Simulation summary

CdIn2SiO6 [R3], R3 order with 38% unlike pairs by HSE -> calculated density 6.953 g cm⁻³, ⟨d$_{NN}$⟩ 1.905 angstrom, lattice parameter a 5.399 angstrom, cell length c 26.46 angstrom
La$_2$MnNi$_3$Si$_4$ [P$\bar{4}$m2] by PBEsol+DMFT -> highest long-lived on-site d-electron moment in the paramagnetic (PM) phase 2.689 μB, largest unscreened (instantaneous) d-shell local moment 3.092 μB
CdPb$_2$SnTe$_4$ [R$\bar{3}$m] by MS-B86bl -> calculated energy band gap 0.18 eV
W2FePt9 [P4/mmm] by PET-OMat-S (machine-learned potential) (remark: without LO-TO splitting) -> ω$_{max}$(Γ) 179 cm⁻¹